First-principles data

r2SCAN+SOC predicts that the (100) face of Ta₅Mo₄ (space group I4/mmm, No. 139) (9.6 Å thick film) (remark: doubtful: it includes the strain energy of another functional's geometry) has a surface formation energy of 3.62 J m⁻².
DFT (LDA) gives the (11-20) surface of ScCuOS (space group R-3m) (9.0 Å film) (remark: doubtful: it includes the strain energy of another functional's geometry) a surface formation energy of 1.08 J m⁻².